At the HSE06 level, Y2CI2 (space group P-3m1) shows a calculated lowest direct bandgap of 1.61 eV.